Calculated properties

(100)-oriented Li2TlMnBr6 surface [No. 2], 15.6 Å thick film; r²SCAN; net magnetization 0.40 Bohr magnetons per atom
(110)-oriented L21 GdPd2In surface, 4.8 Å thick film; GGA-PBEsol; net magnetization 1.76 Bohr magnetons per atom
MnFe2Ni3 [No. 38]; HSE; net magnetization 1.96 Bohr magnetons per atom
FeIr5 [Cm], (010) surface, 5.4 Å film; HSE12s; net magnetization 1.25 Bohr magnetons per atom
MnFe [P-6m2], (11-20) surface, 8.5 Å film; GGA-PBEsol (remark: doubtful); net magnetization 0.58 Bohr magnetons per atom
FeRuCo8Cu6 [No. 69]; r²SCAN; net magnetization 1.21 Bohr magnetons per atom
CoNi4Cu3 [No. 156]; SOGGA; net magnetization 0.46 Bohr magnetons per atom
CoRhF6 [R-3]; r²SCAN; net magnetization 0.50 Bohr magnetons per atom
CoPt4Cu7 [No. 10]; r²SCAN+rVV10; net magnetization 0.23 Bohr magnetons per atom
MnFe2Co3 [No. 65]; PBEsol+SOC; net magnetization 2.01 Bohr magnetons per atom
(010)-oriented Mn6Co5Ga surface [No. 65], 12.0 Å thick film; r²SCAN; net magnetization 2.44 Bohr magnetons per atom
Ca3FeN3 [Cmcm], (001) surface, 9.9 Å film; HISS; net magnetization 0.43 Bohr magnetons per atom
(100)-oriented RaCrS2 surface [No. 129], 9.2 Å thick film; r²SCAN; net magnetization 1.00 Bohr magnetons per atom
HfTiNiSi3 [Amm2], (010) surface, 3.7 Å film; r²SCAN; net magnetization 0.35 Bohr magnetons per atom
ZrCo4P2 [P42/mnm], (001) surface, 8.7 Å film; GGA-PBEsol (remark: doubtful); net magnetization 0.35 Bohr magnetons per atom
(11-20)-oriented InNiO3 surface [No. 161], 5.2 Å thick film; r²SCAN; net magnetization 0.20 Bohr magnetons per atom